Relaxed structures from a DFT study of N on O's site near the interface of SiO2 on the polar faces of Al0.25Ga0.75N

They can include metastable forms and reference structures, such as a clean host or a free molecule. Learned potentials proposed many of the starting structures, and made any amorphous part.

A periodic cell (Al20Ga59H6N76O72Si33, charge +1), relaxed in r2SCAN:
266
Lattice="11.4786 0 0 -0.4415 11.4701 0 0.8757 -0.6175 24.9292" pbc="T T T"
N 8.432 7.239 0.454
N 2.267 8.819 0.469
N 9.371 4.181 0.629
N 6.204 4.908 0.706
N 3.279 5.723 0.695
N 0.12 6.446 0.689
N 5.369 7.967 0.673
N 1.94 0.425 0.821
N 7.198 1.921 0.845
N 1.018 3.404 0.816
N 10.698 9.58 0.819
N 7.716 10.409 0.793
N 4.576 11.071 0.768
N 10.393 1.138 0.864
N 4.101 2.673 0.903
Ga 8 5.436 1.212
Ga 10.251 7.722 1.214
Ga 11.123 4.7 1.324
Ga 1.883 7.014 1.274
Ga 7.173 8.573 1.288
Ga 4.041 9.275 1.297
Al 1.014 10.068 1.256
Ga 6.773 0.128 1.434
Ga 3.721 0.87 1.438
Al 0.608 1.658 1.415
Ga 9.011 2.406 1.35
Ga 2.774 3.982 1.402
Al 4.994 6.195 1.361
Al 9.441 10.879 1.397
Ga 5.881 3.19 1.481
N 8.013 5.466 3.202
N 1.952 7.022 3.249
N 10.254 7.734 3.191
N 7.132 8.514 3.234
N 1.081 10.001 3.177
N 6.755 0.113 3.345
N 0.623 1.65 3.281
N 8.96 2.419 3.298
N 2.8 4.012 3.334
N 11.154 4.697 3.262
N 4.989 6.237 3.26
N 4.078 9.233 3.262
N 9.418 10.813 3.272
N 3.702 0.878 3.352
N 5.888 3.224 3.386
Ga 10.759 9.518 3.843
Ga 1.916 0.332 3.901
Ga 10.311 1.143 3.896
Ga 1.021 3.445 3.928
Ga 9.373 4.224 3.898
Al 6.302 4.996 3.907
Al 3.246 5.764 3.908
Ga 0.144 6.49 3.865
Ga 8.491 7.239 3.867
Al 5.407 7.998 3.88
Al 2.348 8.769 3.896
Ga 7.649 10.289 3.923
Ga 7.202 1.908 3.968
Ga 4.109 2.688 3.97
Ga 4.555 11.029 3.958
N 1.923 0.345 5.836
N 10.309 1.133 5.827
N 9.432 4.229 5.843
N 6.311 4.987 5.801
N 3.221 5.775 5.81
N 0.185 6.464 5.835
N 8.508 7.255 5.817
N 5.4 8.036 5.785
N 2.388 8.752 5.816
N 10.769 9.527 5.793
N 7.179 1.861 5.894
N 4.107 2.673 5.894
N 0.992 3.46 5.857
N 7.61 10.32 5.866
N 4.584 11.015 5.904
Ga 8.973 2.415 6.441
Al 11.175 4.712 6.437
Al 1.922 7.002 6.44
Ga 10.291 7.747 6.429
Ga 9.422 10.801 6.416
Al 6.755 0.105 6.481
Ga 3.692 0.861 6.484
Ga 0.603 1.643 6.457
Ga 5.891 3.208 6.503
Ga 2.773 3.981 6.467
Ga 8.067 5.472 6.502
Ga 5.001 6.255 6.518
Ga 7.166 8.512 6.491
Al 4.126 9.26 6.474
Ga 1.049 10.034 6.474
N 11.186 4.688 8.319
N 9.429 10.789 8.341
N 6.75 0.122 8.368
N 3.677 0.906 8.428
N 0.648 1.599 8.391
N 8.972 2.395 8.355
N 2.817 3.941 8.399
N 1.94 6.995 8.352
N 10.272 7.762 8.367
N 7.132 8.478 8.447
N 4.17 9.234 8.391
N 5.864 3.239 8.452
N 8.025 5.44 8.451
N 5.056 6.249 8.511
N 1.072 10.096 8.458
Ga 10.309 1.118 8.947
Ga 0.127 6.481 8.946
Al 1.964 0.405 9.017
Ga 7.206 1.918 9.023
Al 4.118 2.691 8.962
Ga 1.036 3.414 9.02
Ga 9.418 4.174 9
Ga 2.401 8.771 9.005
Ga 10.734 9.531 9.008
Ga 7.649 10.29 8.963
Ga 4.556 11.05 9.044
Ga 3.271 5.703 9.074
Ga 8.517 7.229 9.079
Al 6.317 4.957 9.156
Al 5.425 8.008 9.17
N 10.315 1.13 10.843
N 4.092 2.729 10.801
N 9.448 4.099 10.905
N 0.168 6.512 10.863
N 7.689 10.285 10.865
N 1.997 0.419 10.963
N 7.26 1.915 10.976
N 1.014 3.333 10.954
N 8.556 7.208 11.012
N 2.379 8.745 11.042
N 10.76 9.559 10.984
N 4.538 11.022 11.008
N 6.317 4.927 11.133
N 3.203 5.746 11.062
N 5.37 8.061 11.145
Al 1.873 6.976 11.288
Ga 1.061 10.094 11.321
Ga 6.795 0.102 11.492
Ga 3.831 0.995 11.546
Al 0.563 1.579 11.517
Al 9.031 2.369 11.539
Ga 11.211 4.683 11.489
Ga 9.417 10.844 11.478
Ga 5.824 3.068 11.605
Ga 7.242 8.512 11.613
Ga 2.755 3.898 11.68
Ga 8.179 5.389 11.669
Ga 10.319 7.734 11.733
Al 4.061 9.351 11.831
Ga 4.982 6.221 11.863
O 5.05 1.872 13.044
O 11.775 1.025 13.139
O 6.965 -0.202 13.243
O 9.307 2.093 13.226
H 2.815 3.75 13.199
O 11.46 5.103 13.23
H 10.552 7.863 13.242
O 8.764 5.167 13.363
O 7.665 8.827 13.361
O 3.513 9.658 13.492
O 9.189 10.999 13.529
O 4.915 6.079 13.698
Si 10.344 1.059 13.886
Si 7.638 10.331 13.898
Si 10.16 5.125 14.171
Si 5.232 2.116 14.669
O 6.345 3.329 14.735
Si 4.16 6.242 15.123
O 3.329 7.628 15.099
Si 3.443 9.235 15.076
O 10.266 3.862 15.165
O 10.154 6.395 15.193
O 3.781 2.515 15.261
O 3.068 5.045 15.345
O 10.646 1.321 15.444
O 5.75 0.864 15.541
O 7.291 10.444 15.451
O 1.217 3.053 15.719
Si 2.741 3.564 15.921
O 7.739 5.466 15.855
O 4.752 9.798 15.852
Si 11.121 2.796 15.989
Si 7.117 3.953 16.03
O 2.165 9.724 15.982
Si 5.885 10.926 16.091
Si 8.955 6.513 16.251
O 8.7 8.126 16.39
O 11.122 9.392 16.404
O 5.098 6.348 16.476
O 8.193 2.89 16.592
Si 9.674 9.215 17.102
O 5.978 4.043 17.192
Si 1.083 9.458 17.162
O 9.053 10.7 17.256
O 10.637 2.88 17.545
O 2.942 3.595 17.518
N 6.871 -0.433 17.729
O 9.423 6.031 17.727
Si 5.58 5.498 17.786
Si 9.059 2.782 17.966
O 1.215 8.048 17.984
Si 8.454 -0.175 18.338
O 1.158 10.67 18.282
O 6.002 0.375 18.532
O 6.9 6.04 18.595
O 9.939 8.766 18.646
O 8.765 1.366 18.666
Si 2.97 4.53 18.817
O 1.754 5.594 18.843
O 4.379 5.338 18.861
Si 8.432 5.552 18.914
O 8.581 3.938 19.002
Si 1.364 7.093 19.287
O 3.922 1.021 19.535
O 8.233 10.47 19.739
Si 1.309 -0.397 19.842
Si 5.104 -0.044 19.802
Si 9.639 9.695 19.947
O 4.221 9.872 19.932
O 2.821 3.502 20.058
O 2.618 7.708 20.117
O 10.797 10.795 20.18
O 1.566 1.15 20.314
O 8.952 6.199 20.291
O 11.549 6.971 20.29
Si 2.972 1.959 20.449
Si 3.05 9.104 20.773
O 1.796 10.138 20.81
Si 10.1 7.071 21.009
O 9.641 8.62 21.137
O 5.767 0.363 21.256
O 3.767 2.015 21.897
O 3.533 8.771 22.291
Si 5.1 1.28 22.414
O 10.046 6.555 22.583
O 5.342 4.25 23.166
O 11.41 4.323 23.196
O 1.541 7.258 23.22
O 5.935 8.765 23.219
O 6.254 1.918 23.323
O 10.281 1.92 23.339
O 8.716 4.019 23.305
O 2.727 4.667 23.349
O 4.402 0.051 23.441
O 7.328 6.354 23.361
O 7.931 -0.508 23.506
O 1.702 0.817 23.456
O 4.602 6.648 23.514
O 8.583 8.442 23.543
O 10.154 10.47 23.492
Si 2.657 8.32 23.594
Si 10.178 3.466 23.736
Ga 6.972 3.735 23.701
Ga 1.157 5.54 23.667
Si 8.881 6.871 23.655
Ga 11.375 0.597 23.813
Si 4.174 5.091 23.822
Si 6.062 7.314 23.827
O 1.862 9.761 23.778
Ga 5.767 10.44 23.804
Si 8.698 9.985 23.936
Si 2.804 -0.195 23.998
H 1.938 2.796 24.721
H 11.533 9.034 24.727
H 8.029 1.232 24.752
H 5.111 2.06 24.817

A periodic cell (Al20Ga59H6N76O72Si33, charge +2, net moment 1 μB), relaxed in HSE06:
266
Lattice="11.4786 0 0 -0.4415 11.4701 0 0.8757 -0.6175 24.9292" pbc="T T T"
N 8.456 7.232 0.465
N 2.289 8.8 0.482
N 9.392 4.168 0.642
N 6.229 4.899 0.727
N 3.298 5.705 0.717
N 0.143 6.429 0.712
N 5.391 7.955 0.692
N 1.969 0.409 0.824
N 1.041 3.389 0.835
N 10.731 9.573 0.827
N 7.745 10.39 0.814
N 4.603 11.05 0.799
N 10.419 1.131 0.879
N 7.221 1.907 0.868
N 4.125 2.66 0.921
Ga 8.025 5.428 1.228
Ga 10.278 7.715 1.226
Ga 11.143 4.683 1.343
Ga 1.903 6.997 1.294
Ga 7.195 8.557 1.308
Ga 4.058 9.255 1.322
Al 1.042 10.054 1.276
Al 0.634 1.643 1.432
Ga 9.032 2.396 1.368
Ga 2.795 3.965 1.424
Al 5.014 6.181 1.38
Al 9.471 10.869 1.412
Ga 6.804 0.116 1.458
Ga 3.746 0.857 1.455
Ga 5.904 3.178 1.5
N 8.027 5.459 3.213
N 10.265 7.726 3.2
N 7.145 8.506 3.247
N 1.095 9.992 3.191
N 0.637 1.639 3.294
N 8.974 2.411 3.312
N 11.164 4.687 3.276
N 5.001 6.228 3.274
N 1.962 7.013 3.262
N 4.09 9.223 3.277
N 9.432 10.804 3.284
N 6.769 0.104 3.363
N 3.717 0.869 3.364
N 5.902 3.215 3.402
N 2.811 4.002 3.351
Ga 1.931 0.325 3.911
Ga 10.323 1.134 3.907
Ga 1.03 3.438 3.937
Ga 9.383 4.215 3.91
Al 6.316 4.987 3.918
Al 3.257 5.755 3.918
Ga 0.152 6.481 3.874
Ga 8.501 7.231 3.879
Al 5.419 7.989 3.891
Al 2.36 8.758 3.908
Ga 10.769 9.509 3.853
Ga 7.662 10.28 3.935
Ga 7.215 1.9 3.981
Ga 4.122 2.681 3.982
Ga 4.568 11.02 3.969
N 1.924 0.343 5.843
N 10.309 1.127 5.837
N 6.315 4.982 5.809
N 3.224 5.768 5.816
N 0.181 6.46 5.841
N 8.508 7.253 5.826
N 5.406 8.031 5.791
N 2.388 8.747 5.824
N 10.765 9.523 5.801
N 7.183 1.857 5.905
N 4.109 2.667 5.904
N 0.99 3.454 5.863
N 9.431 4.224 5.853
N 7.613 10.315 5.875
N 4.586 11.012 5.912
Al 11.174 4.706 6.441
Al 1.918 6.992 6.436
Ga 10.289 7.743 6.435
Ga 9.419 10.798 6.429
Al 6.758 0.1 6.485
Ga 3.691 0.856 6.485
Ga 0.6 1.639 6.459
Ga 8.974 2.411 6.45
Ga 5.893 3.203 6.503
Ga 2.77 3.975 6.465
Ga 8.069 5.471 6.506
Ga 5.003 6.252 6.513
Ga 7.168 8.511 6.499
Al 4.13 9.254 6.469
Ga 1.044 10.032 6.468
N 11.173 4.683 8.323
N 1.925 6.985 8.346
N 6.745 0.121 8.373
N 3.663 0.901 8.431
N 0.631 1.601 8.395
N 8.963 2.398 8.365
N 2.802 3.938 8.395
N 10.258 7.763 8.374
N 4.164 9.234 8.382
N 1.053 10.096 8.446
N 9.413 10.79 8.357
N 5.856 3.238 8.453
N 8.02 5.446 8.455
N 5.05 6.251 8.502
N 7.126 8.485 8.456
Al 4.106 2.693 8.944
Ga 0.11 6.476 8.935
Al 1.94 0.402 9.001
Ga 10.296 1.12 8.951
Ga 7.197 1.916 9.022
Ga 1.022 3.413 9.021
Ga 9.406 4.177 9.004
Ga 2.386 8.769 8.959
Ga 10.721 9.531 9.006
Ga 7.635 10.292 8.982
Ga 4.55 11.049 9.021
Al 6.31 4.96 9.145
Ga 3.266 5.7 9.05
Ga 8.502 7.233 9.088
Al 5.418 8.01 9.158
N 4.07 2.73 10.785
N 10.29 1.136 10.852
N 9.426 4.114 10.913
N 0.148 6.508 10.856
N 7.663 10.299 10.898
N 1.959 0.415 10.952
N 7.242 1.913 10.976
N 0.988 3.337 10.959
N 3.189 5.747 11.034
N 8.531 7.224 11.025
N 2.348 8.737 10.96
N 10.742 9.57 10.988
N 4.517 11.031 10.993
N 6.301 4.935 11.113
N 5.351 8.073 11.138
Al 1.859 6.975 11.221
Ga 1.05 10.084 11.305
Ga 6.763 0.115 11.51
Ga 3.779 0.989 11.454
Al 0.535 1.582 11.519
Al 9.009 2.383 11.531
Ga 11.188 4.688 11.501
Ga 9.4 10.852 11.475
Ga 5.807 3.083 11.574
Ga 7.221 8.526 11.64
Ga 2.735 3.906 11.656
Ga 8.154 5.4 11.668
Ga 10.308 7.739 11.72
Al 4.001 9.349 11.744
Ga 4.962 6.226 11.82
O 5.083 1.975 13.037
O 11.734 1.034 13.147
O 9.283 2.139 13.226
H 2.796 3.776 13.181
O 11.392 5.129 13.243
H 10.55 7.882 13.232
O 6.878 -0.214 13.28
O 3.262 9.672 13.341
O 8.705 5.206 13.38
O 7.625 8.863 13.405
O 9.122 11.051 13.583
O 4.918 6.086 13.655
Si 10.309 1.105 13.892
Si 7.596 10.365 13.928
Si 10.099 5.195 14.181
Si 5.197 2.252 14.634
O 6.311 3.44 14.787
Si 3.239 9.221 14.9
Si 4.139 6.277 15.049
O 3.26 7.626 14.954
O 3.729 2.579 15.218
O 10.214 3.971 15.231
O 10.089 6.504 15.171
O 3.042 5.098 15.305
O 5.709 0.991 15.526
O 10.603 1.405 15.451
O 7.17 10.509 15.497
O 4.577 9.861 15.566
O 1.171 3.128 15.749
Si 5.675 10.965 15.846
Si 2.702 3.633 15.888
O 7.721 5.561 15.894
O 1.98 9.63 15.858
Si 11.072 2.875 16.005
Si 7.091 4.058 16.068
Si 8.928 6.621 16.262
O 5.076 6.451 16.399
O 8.628 8.228 16.459
O 10.959 9.588 16.54
O 8.142 2.98 16.658
Si 0.993 9.41 17.125
O 5.964 4.175 17.233
Si 9.521 9.334 17.229
O 2.974 3.672 17.471
O 8.722 10.752 17.456
O 10.593 2.933 17.573
O 5.545 10.915 17.585
Si 5.573 5.661 17.739
O 9.424 6.159 17.735
O 1.075 7.966 17.899
Si 9.029 2.938 18.013
O 1.313 10.567 18.244
O 6.885 6.22 18.554
N 6.667 -0.258 18.655
Si 8.476 -0.013 18.713
O 8.681 1.551 18.792
Si 3.046 4.585 18.778
O 4.358 5.533 18.792
O 9.838 8.899 18.758
O 1.754 5.549 18.899
Si 8.408 5.729 18.917
O 8.566 4.112 19.027
Si 1.329 7.067 19.239
O 4.412 1.004 19.418
Si 1.511 -0.397 19.766
Si 5.379 -0.184 19.925
O 1.93 1.146 20.037
O 3.161 3.482 19.956
O 2.587 7.763 19.992
O 4.351 9.795 20.005
Si 9.802 9.812 20.097
O 8.421 10.687 20.074
O 10.991 10.897 20.144
Si 3.327 1.928 20.264
O 8.898 6.417 20.283
O 11.54 6.946 20.265
Si 3.102 9.055 20.773
O 1.939 10.181 20.807
Si 10.133 7.126 21.04
O 9.879 8.718 21.249
O 5.982 0.256 21.362
O 3.967 1.927 21.77
O 3.542 8.652 22.27
Si 5.23 1.227 22.453
O 10.039 6.546 22.576
O 5.363 4.218 23.197
O 11.423 4.334 23.212
O 5.938 8.734 23.227
O 10.336 1.921 23.341
O 8.747 4.007 23.319
O 1.545 7.242 23.256
O 6.336 1.914 23.356
O 2.757 4.647 23.368
O 7.348 6.34 23.384
O 7.962 -0.534 23.539
O 4.459 0.043 23.45
O 1.747 0.799 23.456
O 4.628 6.619 23.542
O 8.6 8.434 23.545
O 10.179 10.473 23.523
Si 2.68 8.284 23.613
Ga 7.008 3.748 23.73
Ga 1.19 5.517 23.698
Si 8.897 6.863 23.673
Ga 11.416 0.596 23.838
Si 10.207 3.459 23.753
O 1.935 9.75 23.754
Si 4.2 5.066 23.85
Si 6.081 7.291 23.852
Ga 5.818 10.389 23.856
Si 2.848 -0.206 24.004
Si 8.734 9.97 23.968
H 1.962 2.778 24.742
H 11.569 9.032 24.737
H 8.046 1.22 24.777
H 5.131 2.055 24.838

A periodic cell (Al20Ga59H6N76O72Si33, charge +1), relaxed in HSE06:
266
Lattice="11.4786 0 0 -0.4415 11.4701 0 0.8757 -0.6175 24.9292" pbc="T T T"
N 8.458 7.224 0.468
N 2.282 8.797 0.481
N 9.391 4.164 0.644
N 6.227 4.892 0.718
N 3.296 5.703 0.716
N 0.14 6.424 0.713
N 5.394 7.952 0.686
N 1.966 0.408 0.829
N 1.04 3.388 0.832
N 10.728 9.567 0.833
N 7.748 10.38 0.816
N 4.605 11.046 0.767
N 10.419 1.127 0.881
N 7.221 1.903 0.861
N 4.125 2.658 0.909
Ga 8.021 5.422 1.221
Ga 10.277 7.71 1.225
Ga 11.141 4.681 1.34
Ga 1.9 6.996 1.288
Ga 7.197 8.551 1.302
Ga 4.06 9.258 1.301
Al 1.039 10.055 1.273
Ga 6.799 0.108 1.436
Ga 3.751 0.851 1.436
Al 0.634 1.642 1.427
Ga 9.031 2.39 1.361
Ga 2.795 3.963 1.416
Al 5.014 6.179 1.369
Al 9.471 10.867 1.41
Ga 5.902 3.175 1.491
N 8.028 5.465 3.208
N 10.268 7.731 3.201
N 7.146 8.509 3.244
N 1.096 9.997 3.189
N 6.769 0.108 3.348
N 0.64 1.646 3.291
N 8.976 2.416 3.307
N 2.812 4.008 3.345
N 11.166 4.694 3.274
N 5.002 6.234 3.266
N 1.963 7.02 3.258
N 4.091 9.229 3.264
N 9.434 10.809 3.283
N 3.72 0.873 3.352
N 5.903 3.22 3.394
Ga 1.934 0.33 3.904
Ga 10.326 1.14 3.9
Ga 1.031 3.444 3.931
Ga 9.384 4.222 3.904
Al 6.316 4.995 3.908
Al 3.257 5.764 3.91
Ga 0.155 6.489 3.873
Ga 8.503 7.237 3.876
Al 5.419 7.997 3.883
Al 2.363 8.766 3.902
Ga 10.773 9.515 3.852
Ga 7.662 10.287 3.926
Ga 7.216 1.903 3.969
Ga 4.123 2.685 3.971
Ga 4.57 11.024 3.958
N 1.927 0.355 5.836
N 10.315 1.141 5.829
N 9.435 4.24 5.846
N 6.318 4.999 5.798
N 3.225 5.787 5.809
N 0.186 6.476 5.841
N 8.513 7.268 5.822
N 5.407 8.047 5.784
N 2.393 8.764 5.821
N 10.773 9.536 5.801
N 7.187 1.869 5.893
N 4.11 2.681 5.893
N 0.991 3.469 5.856
N 7.617 10.328 5.867
N 4.59 11.024 5.901
Ga 8.98 2.425 6.439
Al 11.178 4.723 6.438
Al 1.923 7.013 6.439
Ga 10.293 7.759 6.438
Ga 9.425 10.812 6.421
Al 6.761 0.114 6.478
Ga 3.695 0.867 6.477
Ga 0.605 1.652 6.456
Ga 5.897 3.219 6.487
Ga 2.771 3.994 6.453
Ga 8.072 5.487 6.5
Ga 5.005 6.269 6.508
Ga 7.169 8.525 6.493
Al 4.132 9.27 6.471
Ga 1.051 10.047 6.475
N 11.179 4.711 8.319
N 9.423 10.81 8.345
N 6.75 0.141 8.364
N 3.671 0.922 8.416
N 0.639 1.621 8.389
N 8.974 2.419 8.35
N 5.862 3.264 8.43
N 2.801 3.969 8.378
N 8.026 5.47 8.446
N 1.931 7.02 8.351
N 10.265 7.786 8.377
N 7.128 8.504 8.448
N 4.168 9.257 8.385
N 5.052 6.277 8.494
N 1.063 10.119 8.457
Ga 10.302 1.137 8.948
Al 4.107 2.719 8.916
Ga 0.119 6.502 8.943
Al 1.954 0.43 9.009
Ga 7.205 1.942 9.001
Ga 1.026 3.436 9.015
Ga 9.411 4.199 8.996
Ga 3.268 5.727 9.05
Ga 2.397 8.799 8.99
Ga 10.726 9.557 9.015
Ga 7.645 10.312 8.97
Ga 4.554 11.074 9.029
Al 6.313 4.987 9.13
Ga 8.507 7.258 9.089
Al 5.422 8.035 9.165
N 4.066 2.774 10.741
N 10.295 1.156 10.844
N 7.25 1.955 10.946
N 9.432 4.14 10.901
N 0.16 6.54 10.863
N 7.678 10.319 10.875
N 1.981 0.454 10.956
N 0.987 3.363 10.951
N 3.194 5.784 11.027
N 8.536 7.254 11.025
N 2.364 8.781 11.016
N 10.748 9.601 10.993
N 4.527 11.065 10.993
N 6.306 4.97 11.09
N 5.357 8.102 11.141
Al 1.868 7.012 11.247
Ga 1.052 10.13 11.316
Ga 6.786 0.148 11.474
Ga 3.814 1.046 11.486
Al 0.539 1.605 11.518
Al 9.016 2.407 11.524
Ga 5.807 3.123 11.53
Ga 11.19 4.714 11.501
Ga 9.398 10.878 11.503
Ga 2.741 3.935 11.636
Ga 7.225 8.563 11.647
Ga 8.156 5.426 11.656
Ga 10.313 7.768 11.728
Ga 4.97 6.254 11.823
Al 4.035 9.394 11.807
O 5.029 2.027 12.955
O 11.739 1.022 13.131
O 6.948 -0.101 13.228
O 9.311 2.153 13.211
H 2.788 3.813 13.159
O 11.371 5.145 13.243
H 10.539 7.905 13.242
O 8.686 5.211 13.366
O 7.577 8.918 13.409
O 3.442 9.718 13.453
O 4.927 6.059 13.649
O 9.125 11.058 13.589
Si 10.316 1.106 13.89
Si 7.554 10.421 13.954
Si 10.073 5.191 14.182
Si 5.146 2.232 14.575
O 6.316 3.358 14.791
O 3.339 7.646 14.975
Si 3.337 9.245 15.017
O 3.688 2.631 15.134
Si 4.164 6.271 15.056
O 10.183 3.955 15.211
O 10.062 6.49 15.175
O 5.502 0.855 15.278
O 3.018 5.137 15.294
O 10.62 1.406 15.441
O 7.104 10.551 15.499
O 1.147 3.17 15.721
Si 2.681 3.662 15.856
O 7.728 5.486 15.905
O 1.979 9.588 15.872
O 4.588 9.832 15.871
Si 11.059 2.882 16.003
Si 5.644 11.042 16.018
Si 7.096 3.976 16.079
Si 8.913 6.573 16.288
O 5.109 6.393 16.399
O 8.611 8.172 16.505
O 10.955 9.507 16.562
O 8.151 2.909 16.671
Si 0.993 9.355 17.14
O 5.963 4.11 17.234
Si 9.51 9.289 17.27
O 2.979 3.66 17.431
O 6.213 0.235 17.513
O 8.736 10.695 17.51
O 10.599 2.931 17.567
Si 5.593 5.6 17.742
O 9.435 6.087 17.744
O 1.106 7.91 17.921
Si 9.037 2.846 18.033
O 1.308 10.512 18.259
O 6.903 6.145 18.564
N 6.714 -0.374 18.703
Si 8.406 -0.097 18.771
O 8.767 1.465 18.81
Si 3.065 4.529 18.766
O 4.372 5.485 18.789
O 9.865 8.832 18.789
O 1.774 5.49 18.92
Si 8.424 5.649 18.928
O 8.571 4.036 19.041
Si 1.346 7.008 19.259
O 4.425 0.888 19.446
Si 1.517 -0.45 19.78
Si 5.462 -0.292 19.876
O 3.197 3.397 19.909
O 1.938 1.093 20.044
O 2.584 7.694 20.05
O 4.355 9.708 20.022
Si 9.811 9.765 20.115
O 8.443 10.624 20.134
Si 3.36 1.843 20.24
O 11.006 10.844 20.177
O 8.91 6.346 20.296
O 11.55 6.866 20.275
Si 3.11 9.011 20.787
O 1.937 10.126 20.826
Si 10.143 7.074 21.038
O 9.909 8.661 21.268
O 5.959 0.131 21.402
O 3.981 1.9 21.759
O 3.534 8.633 22.306
Si 5.235 1.174 22.422
O 10.046 6.504 22.588
O 5.352 4.184 23.209
O 11.432 4.303 23.22
O 5.959 8.722 23.216
O 6.337 1.877 23.334
O 8.742 3.987 23.323
O 1.508 7.247 23.279
O 10.32 1.902 23.356
O 2.753 4.658 23.366
O 7.358 6.325 23.385
O 7.979 -0.542 23.55
O 4.442 0.034 23.469
O 1.743 0.807 23.468
O 4.65 6.598 23.538
O 10.195 10.45 23.539
Si 2.648 8.289 23.622
O 8.612 8.418 23.552
Ga 7.001 3.705 23.714
Ga 1.179 5.513 23.692
Si 8.905 6.847 23.671
Ga 11.416 0.583 23.832
Si 10.204 3.443 23.754
Si 4.202 5.058 23.847
Si 6.093 7.282 23.843
O 1.906 9.753 23.772
Ga 5.819 10.391 23.802
Si 2.843 -0.206 24.005
Si 8.743 9.954 23.967
H 1.957 2.774 24.739
H 11.563 9.029 24.743
H 8.048 1.216 24.77
H 5.126 2.05 24.825
